Simulation summary

- ZrTi₄NbN₆ (space group P3m1): optPBE-vdW N(E) within ~0.4 eV of EF 0.451 states/eV per atom
- Ta₂GaAl (space group C2): DFT (r2SCAN) N(E) within ~0.4 eV of EF 0.418 states/eV per atom, highest zone-center phonon frequency of the computed cell 361.8 1/cm